Simulation summary

[r2SCAN] HfSe2, sheet, +1.6% biaxial strain in its plane: calculated smallest direct gap = 1.871 eV
[PBE] CsRbCl2 (P4/mmm), -1% biaxial strain in the (001) plane (remark: doubtful): hole mass (harmonic mean over directions) = 1.661 m_e
[PBEsol] HfZrGe₂O₈ (I4̄m2, #119): energy of formation = -2.67 eV/atom
[PBEsol] Ta₂TiC₃ (P3̄m1, #164), -1.5% [0001] uniaxial strain: lattice constant a = 3.127 Å, lattice constant c = 7.482 Å, density = 11.69 g/cm³, mean distance to the nearest neighbour = 2.188 Å, shortest distance from C to its first shell of neighbours = 2.175 Å, longest distance from C to its first shell of neighbours = 2.215 Å
[PBE+D3(BJ)] In₂SeS (P6̄m2, #187): energy of formation = -0.52 eV/atom
[PBE+U] Lu3MnO6 (Cmc21): largest spin moment on one atom = 3.800 μB
[PBE] YScSi₂O₇ (C2, #5), (010) plane strained biaxially by +3%: calculated smallest direct gap = 4.987 eV
[PBE+D3(BJ)] TiPtS4 (P2/m) (remark: doubtful: the gap is so narrow that the bands may be inverted): hole mass (harmonic mean over directions) = 0.433 m_e